Simulation summary

[PET-OMat-S (machine-learned potential)] CaPb4Te2Se3 (No. 8): highest zone-centre vibration of the computed cell = 171.3 cm⁻¹, energy of mixing from CaPb4Te5 and CaPb4Se5 in the I4/m structure = 17.30 meV/atom
[MACE-MPA-0+D3(BJ) (machine-learned potential)] Pb2TiSnO6 (No. 107): highest zone-centre vibration of the computed cell = 752.5 cm⁻¹
[MACE-MPA-0 (machine-learned potential)] TaNb2Mo4W4 (No. 12): highest zone-centre vibration of the computed cell = 260.0 cm⁻¹, energy of mixing from TaNb2W8 and TaNb2Mo8 in the C2/m structure = -6.252 meV/atom
[DFT (PBEsol)] ordered Mg0.75Hg0.25Se (No. 215): highest zone-centre vibration of the computed cell = 294.1 cm⁻¹, Poisson's ratio (Hill average) = 0.363, longitudinal speed of sound in a polycrystal = 3.861 km/s, transverse speed of sound in a polycrystal = 1.793 km/s, elastic Debye temperature = 200.8 K
[SevenNet-0 (machine-learned potential)] HfZr5MnZn5 (Imm2): highest zone-centre vibration of the computed cell = 169.8 cm⁻¹, energy of mixing from Zr6MnZn5 and Hf6MnZn5 in the Immm structure = -4.916 meV/atom
[PET-MAD-S 1.6 (machine-learned potential)] GeGa2Te4 (No. 82): highest zone-centre vibration of the computed cell = 204.1 cm⁻¹
[r2SCAN meta-GGA] ordered Al1.5Ga0.5SiO5 (No. 8): highest zone-centre vibration of the computed cell = 985.5 cm⁻¹, energy of mixing from Al2SiO5 and Ga2SiO5 in the Cmcm structure = 5.134 meV/atom
[r2SCAN meta-GGA] Sc2Mn2FeCo3C2 (No. 69) (remark: doubtful): highest zone-centre vibration of the computed cell = 686.7 cm⁻¹, orbital moment of the most magnetic element = 0.029 μB, energy of mixing from ScMnCo2C and ScMnFe2C in the P4/mmm structure = 9.088 meV/atom
[DFT (PBEsol)] Y3Al2N5 (Immm): highest zone-centre vibration of the computed cell = 688.5 cm⁻¹
[SevenNet-0 (machine-learned potential)] YHfTiRh3 (I4/mmm): highest zone-centre vibration of the computed cell = 189.0 cm⁻¹, energy of mixing from YHf2Rh3 and YTi2Rh3 in the P4/mmm structure = 6.034 meV/atom
[PET-OMAD-S (machine-learned potential)] Ta3W2Al6 (No. 65): highest zone-centre vibration of the computed cell = 408.2 cm⁻¹
[DFT (PBEsol)] KNa3OBr2 (No. 71): highest zone-centre vibration of the computed cell = 387.3 cm⁻¹
[PET-OMat-S (machine-learned potential)] Y2Ir6AlB3 (P-6m2): highest zone-centre vibration of the computed cell = 671.5 cm⁻¹, energy of mixing from YIr3B2 and YIr3Al2 in the P6/mmm structure = 56.93 meV/atom
[PET-OMat-S (machine-learned potential)] ordered Zn0.2Cd0.2Hg0.6S0.2Te0.8 (No. 8): highest zone-centre vibration of the computed cell = 271.1 cm⁻¹
[MACE-MPA-0 (machine-learned potential)] ordered Ba0.75Sr0.25Au2AlSn (No. 107): highest zone-centre vibration of the computed cell = 254.0 cm⁻¹, energy of mixing from BaAu2AlSn and SrAu2AlSn in the P4/nmm structure = 0.515 meV/atom
[PET-OMAD-S (machine-learned potential)] ordered Ag5Te2Se0.5S0.5 (No. 5): highest zone-centre vibration of the computed cell = 320.2 cm⁻¹, energy of mixing from Ag5Te2Se and Ag5Te2S in the C2/c structure = 0.004 meV/atom